LAK run on Li1 Rh2 Si2 [P4/mbm], structure optimized with r2SCAN finished: Fermi velocity averaged over the Fermi surface = 7.13 ×10⁵ m/s
HSE06 run on K2Cu5Te5 [Cmcm], r2SCAN structure, axes a < b < c (remark: without dispersion, so weakly bound layers or chains may lie too far apart) finished: Fermi velocity averaged over the Fermi surface = 6.79 ×10⁵ m/s
LAK run on Na1 Si6 [Cmcm], relaxed using the r2SCAN functional, a the shortest axis and c the longest finished: Fermi velocity averaged over the Fermi surface = 7.25 ×10⁵ m/s
HSE06 run on AuCu3-type LuPt3, structure optimized with r2SCAN finished: Fermi velocity averaged over the Fermi surface = 6.48 ×10⁵ m/s
r2SCAN run on δ-ZrH2 [Fm-3m], r2SCAN structure (remark: the lattice has imaginary phonons at 295 K in one or more functionals) finished: Fermi velocity averaged over the Fermi surface = 2.90 ×10⁵ m/s
HSE06 run on Ni1 Sc1 Si3 [Cmmm], geometry optimized at the r²SCAN level, axis convention c < a < b finished: Fermi velocity averaged over the Fermi surface = 8.27 ×10⁵ m/s
HSE06 run on C15 HfNi2 [Fd-3m], structure optimized with r2SCAN finished: Fermi velocity averaged over the Fermi surface = 4.51 ×10⁵ m/s
HSE06 run on Ba1 Pb6 Rh3 [Cmcm], geometry optimized at the r²SCAN level, axis convention c < a < b finished: Fermi velocity averaged over the Fermi surface = 6.21 ×10⁵ m/s
PBEsol run on Ir1 Nb1 [Pmma], structure optimized with r2SCAN, axes chosen so that a > c > b finished: Fermi velocity averaged over the Fermi surface = 5.16 ×10⁵ m/s
HSE06 run on Be2 Cu1 [Fd-3m], structure optimized with r2SCAN finished: Fermi velocity averaged over the Fermi surface = 10.8 ×10⁵ m/s
HSE06 run on Li1 Ni2 Si1 [Fm-3m], structure optimized with r2SCAN finished: Fermi velocity averaged over the Fermi surface = 8.16 ×10⁵ m/s
r2SCAN + spin-orbit coupling run on Re2SbO6 [C2/c], r2SCAN structure, axes b < c < a finished: Fermi velocity averaged over the Fermi surface = 3.23 ×10⁵ m/s
LAK run on dihafnium silicide [I4/mcm], structure optimized with r2SCAN finished: Fermi velocity averaged over the Fermi surface = 5.73 ×10⁵ m/s
PBEsol run on Mn5Si3-type Zr5Si3 [P63/mcm], structure optimized with r2SCAN finished: Fermi velocity averaged over the Fermi surface = 3.86 ×10⁵ m/s
LAK run on C14 Laves phase CsNa2, structure optimized with r2SCAN finished: Fermi velocity averaged over the Fermi surface = 5.73 ×10⁵ m/s
LAK run on hexagonal magnesium diboride, structure optimized with r2SCAN finished: Fermi velocity averaged over the Fermi surface = 9.68 ×10⁵ m/s
r2SCAN + spin-orbit coupling run on Au1 Tl2 [I4/mcm], structure optimized with r2SCAN finished: Fermi velocity averaged over the Fermi surface = 8.71 ×10⁵ m/s
r2SCAN run on Hf2Ni2Sn [P42/mnm], r2SCAN structure finished: Fermi velocity averaged over the Fermi surface = 3.26 ×10⁵ m/s
LAK run on Rh2Ga9 [P21/c], r2SCAN structure, axes b < a < c finished: Fermi velocity averaged over the Fermi surface = 6.19 ×10⁵ m/s
HSE06 run on In2 Ir1 La1 [Cmcm], structure optimized with r2SCAN, axes chosen so that b > c > a finished: Fermi velocity averaged over the Fermi surface = 6.35 ×10⁵ m/s
r2SCAN + spin-orbit coupling run on Sc3SnC [Pm-3m], r2SCAN structure finished: Fermi velocity averaged over the Fermi surface = 3.63 ×10⁵ m/s
HSE06 run on B2 ScRu [Pm-3m], structure optimized with r2SCAN finished: Fermi velocity averaged over the Fermi surface = 9.45 ×10⁵ m/s
r2SCAN + spin-orbit coupling run on Ba3 Bi4 Li4 [Immm], relaxed using the r2SCAN functional, a the shortest axis and c the longest (remark: without dispersion, so weakly bound layers or chains may lie too far apart) finished: Fermi velocity averaged over the Fermi surface = 4.46 ×10⁵ m/s
r2SCAN run on D022 NbPd3, structure optimized with r2SCAN finished: Fermi velocity averaged over the Fermi surface = 5.59 ×10⁵ m/s
LAK run on SnMo6Se8 [R-3], r2SCAN structure finished: Fermi velocity averaged over the Fermi surface = 1.88 ×10⁵ m/s
HSE06 run on rhodium silicide [P21/c], relaxed using the r2SCAN functional, a the shortest axis and c the longest (remark: its Fermi surface is small, so slight doping could change this greatly) finished: Fermi velocity averaged over the Fermi surface = 3.87 ×10⁵ m/s
r2SCAN + spin-orbit coupling run on B2 Nb1 Ni1 [Pnma], r2SCAN-relaxed structure, b < a < c finished: Fermi velocity averaged over the Fermi surface = 3.90 ×10⁵ m/s
LAK run on Ge1 La1 Pt1 [I41md], structure optimized with r2SCAN finished: Fermi velocity averaged over the Fermi surface = 4.34 ×10⁵ m/s
r2SCAN + spin-orbit coupling run on Pt5InAs [P4/mmm], r2SCAN structure finished: Fermi velocity averaged over the Fermi surface = 7.21 ×10⁵ m/s
r2SCAN + spin-orbit coupling run on ordered Mg0.75Cd0.25 [P63/mmc], structure optimized with r2SCAN finished: Fermi velocity averaged over the Fermi surface = 10.4 ×10⁵ m/s
HSE06 run on CaPtAs [I41md], r2SCAN structure finished: Fermi velocity averaged over the Fermi surface = 5.81 ×10⁵ m/s
r2SCAN + spin-orbit coupling run on Bi1 La2 N1 [P4/nmm], structure optimized with r2SCAN (remark: without dispersion, so weakly bound layers or chains may lie too far apart; its Fermi surface is small, so slight doping could change this greatly; it has a gap, or nearly one, in some functional, so may be no metal) finished: Fermi velocity averaged over the Fermi surface = 3.05 ×10⁵ m/s